Within DFT-r2SCAN, CdMg2Se2Te (space group Cmc21) is found to have a softest optical mode frequency at q = 0 (negative if unstable) of 41.27 cm^-1, a direction-averaged lattice contribution to the thermal conductivity at 300 K of 5.002 W/m·K and a κ_l,avg (300 K, no isotope scattering) of 5.142 W/m·K.
Ag2Ga2S3Te (space group C2) was studied in DFT-HSE06, where its softest optical mode frequency at q = 0 (negative if unstable) equals 33.72 cm^-1.